Q: What does r²SCAN+rVV10 give for TiCl4 adsorbed on chlorinated rutile TiO2(110), with 2.6 terminal Cl and 2.6 bridging Cl per nm² (coverage 0.87 per nm², intact)?
A: The shortest bond from adsorbate Ti to surface Cl is 2.58 Å, the shortest bond from adsorbate Cl to surface Ti is 2.55 Å and the largest change in Ti-Cl bond length on adsorption is 0.210 Å.

Task: estimate the HSE06 ΔSCF on r²SCAN+rVV10 geometries result for a Si atom (bonded to 4 O, and to O of the surface) of intact adsorbed Si(OEt)4 on amorphous InGaZnO4 with 6.9 OH per nm² (coverage 0.86 per nm²) (remark: not checked against measurements; one small patch, and a learned potential made the glass; the surface is metastable, as it has a lower form; partly dissociated, with a bond stretched by over 18%; a bond of the surface opens).
Answer: core-level Si 2p3/2 binding-energy shift (relative to Si bonded to 4 O in gaseous Si(OEt)4) -0.62 eV